DFT results

| formula | case | theory | length of the new Mg-O bond in the product [Å] |
|---|---|---|---|
| hydroxylated (101) surface of α-cristobalite SiO₂, 4.9 OH nm⁻², all single silanols | reaction O-Mg(C5H5)* + H2O + H2O → O-Mg(OH)* + CpH + H2O (co-reactant's ligand exchange; following O-H* + MgCp2 → O-Mg(C5H5)* + CpH; the grafted Mg is bonded to one O and one OH of the surface), cell cross-section 1.63 nm² parallel to the surface | r2SCAN+rVV10 | 1.84 |